formula & symmetry & system & method & remark & result \\
\hline
ZnF2 on Mo(110) & - & - & RPBE//rev-vdW-DF2 & the same calculation in rev-vdW-DF2 missed its lab check; an adsorbate has partly split; some starts fell apart, so it may be short-lived & adsorption energy (negative values indicate binding) -1.88 eV; formation energy (reference species: Zn(s), HF(g), H2(g)) -1.72 eV \\
aluminium & Fm-3m & F_Al–N_i pair (with F off-center), supercell, N_sites = 108 & RPBE on rescaled r2SCAN geometries & not checked against measurements; takes r2SCAN's k-mesh correction, which is too large for this functional; may include binding to the vacancy beside F; the interaction reaches far, so further shells and periodic images may matter & binding energy Eb in the most energetically favorable arrangement identified (positive values indicate attraction) 0.334 eV \\
formation of the HfCl2Br⁺/Br⁻ ion pair in electron collisions with free HfCl2Br2 molecules & - & - & ωB97M-V//ωB97X-D3(BJ) & not checked against measurements & thermochemical threshold at 0 K 8.93 eV \\
α-cristobalite SiO2(101) at a hydroxyl coverage of 4.9 nm⁻² (one OH per silanol Si) & - & reaction O-H* + SiH2(NHtBu)2 → O-SiH(NHtBu)2* + H2 (first ligand exchange), in-plane supercell area of 1.63 nm² & r2SCAN+rVV10 & - & calculated thin-slab Eg including surface states prior to reaction 6.71 eV; calculated thin-slab band gap with surface states for the activated complex 4.77 eV; calculated gap between the highest occupied and lowest unoccupied levels of the reacted thin slab (surface states included, any gaseous product removed) 4.72 eV \\
amorphous In-Ga-Zn-O (In:Ga:Zn = 3:1:1) & - & O atom (bonded to 3 In and 1 Ga; 3.03 Å from the defect) at an O vacancy (charge 0; the missing O was bonded to 3 In; nearest metals In at 1.9 Å, In at 1.9 Å, In at 2.0 Å, Ga at 3.5 Å and In at 3.8 Å) & LAK on r2SCAN geometries & such values missed their lab check; a learned potential made the glass & nuclear quadrupole coupling constant C_Q of ¹⁷O -2.59 MHz \\
amorphous In-Ga-Zn-O (In:Ga:Zn = 3:1:2) & - & Zn atom (bonded to 4 O; 3.37 Å from the defect) at interstitial H (charge -1; as H on metal; nearest metals Ga at 1.6 Å, Zn at 2.1 Å, In at 3.1 Å, Zn at 3.2 Å and In at 3.3 Å) & LAK on r2SCAN geometries & such values missed their lab check; a learned potential made the glass; usually not the lowest form at this charge; includes a lasting rearrangement of the glass & electric quadrupole interaction constant C_Q(⁶⁷Zn) 13.3 MHz \\
wurtzite aluminium nitride & - & pair made of the Al vacancy and H in an interstitial position (V(Al)–H(i)), charge +1, spin 3/2, about Cs symmetry, nucleus: Al with 4 N at 1.87 to 1.90 Å, 1.9 Å from the atom with the most spin, mean of 2 alike & PBEsol on HSE06 geometries & a state with opposed spins is lower; the ground state is unsure; the isotropic part lacks core polarization & ²⁷Al isotropic hyperfine coupling constant -7.75 MHz; ²⁷Al anisotropic hyperfine constant b (A∥ = a + 2b) 0.40 MHz \\
the reaction SiHI2* → SiI2* + H* on Si-terminated IrSi(011) (axes b < a < c) & - & - & RPBE//rev-vdW-DF2 & not checked against measurements & energy change of the surface reaction, each species adsorbed on its own -0.30 eV \\
gaseous GaCl(OH)2⁺ & - & doublet, cation of: chlorodihydroxogallium & ωB97X-D3(BJ) & - & internuclear separation R(Ga–Cl) 2.047 Å; minimum Ga–O distance between central atom and ligand 1.720 Å; longest center-to-ligand Ga–O distance 2.053 Å; narrowest Cl–Ga–O angle 104 °; largest Cl–Ga–O bond angle 160 °; O-Ga-O bond angle 96 ° \\
polar o-ZrO2 with 6.25% of the cations replaced by Ce & - & (111) film, +1% biaxial strain, Zr30Ce2O64 SQS cell, single domain, axis 1 = long axis, axis 3 ∥ P (fluorite reference) & r2SCAN+rVV10 & not checked against measurements & clamped-film piezoelectric coefficient d33,f along the film normal -2.30 pm/V \\
the reaction Rh(CH2CHCH2)3* → Rh(CH2CHCH2)2(CH2CHCH)* + H* on Al/Rh-terminated RhAl(110) & - & - & RPBE//rev-vdW-DF2 & the barrier may be too low, as DFT didn't follow the whole path; the reactant is unbound in this method, so this means little & energy barrier for the surface reaction from the adsorbed initial state 0.71 eV \\
gas-phase dissociative electron attachment e⁻ + SnCl2(py) → SnCl(py)⁻ + Cl & - & py: pyridine & ωB97M-V//ωB97X-D3(BJ) & not checked against measurements; a ground state's spin is unsure; spin-contaminated & thermochemical threshold at 0 K 3.28 eV \\
formation of MoO(NH)Cl4* and H* from MoO(NH2)Cl4* on the Mo/N-terminated β-Mo2N(001) slab & - & - & RPBE//rev-vdW-DF2 & this method puts whole depositions too far uphill & energy change of the surface reaction, each species adsorbed on its own 0.23 eV \\
Heusler AgAuZn2 & - & - & r2SCAN + SOC & not checked against measurements & square of the Drude plasma energy, (ħω_p)² 82.4 eV² \\
CFC(O)CCO on Cu(111) & - & - & rev-vdW-DF2 & - & d_min(C–Cu), adsorbate C to surface Cu 1.98 Å; maximum O–C bond distance in the adsorbate 1.22 Å; longest carbon-carbon bond length in the adsorbate 1.52 Å; intra-adsorbate C–F bond length 1.38 Å \\
ordered Hf0.5Zr0.5O2 & Pc & Ge on the Hf site (GeHf), polar orthorhombic phase, Hf and Zr in alternate (001) planes, charge +1, spin 1/2, about C1 symmetry, nucleus: O with 2 Hf at 2.05 to 2.13 Å and 1 Zr at 2.17 Å, 4.99 Å from the atom with the most spin & DD-PBE0 on HSE06 geometries & - & ¹⁷O A_iso -2.94 MHz; uniaxial hyperfine constant b of the oxygen-17 nucleus (A∥ = a + 2b) -3.32 MHz; ¹⁷O NQCC 1.07 MHz; Voronoi spin population of the atom 0.019 electrons \\